{"formula": "Na2Ge2O5 (sodium digermanate)", "sg": "P4/nmm, tetragonal", "xc": "r2SCAN", "E_f [eV/atom]": -1.88}
{"formula": "GeTe (germanium monotelluride)", "sg": "Pnma, orthorhombic", "xc": "HSE06", "computed E_g (direct) [eV]": 0.79}
{"formula": "Au1 Ba1 Si1", "sg": "P63/mmc, hexagonal", "xc": "r2SCAN+rVV10", "spin polarization P of the electric current (P < 0 for minority spin) [%]": 0.0, "rms electron velocity at the Fermi level [10⁵ m/s]": 5.72, "smallest principal value of the plasma frequency tensor [eV]": 1.64, "bulk resistivity times mean free path, ρ_0λ [10⁻¹⁶ Ω m²]": 15.4, "ρ × λ (best axis) [10⁻¹⁶ Ω m²]": 11.1, "resistivity scaling figure of merit ρ_0 × λ (worst axis) [10⁻¹⁶ Ω m²]": 65.1}
{"formula": "Li1 Mo1 O6 V1", "sg": "R3, rhombohedral", "xc": "at 0 K, r2SCAN+rVV10", "maximum r_ij^S [pm/V]": 26.66, "largest n³r at constant strain [pm/V]": 333.4, "maximum clamped electro-optic figure of merit n³r/ε (ε along the field) [pm/V]": 19.76}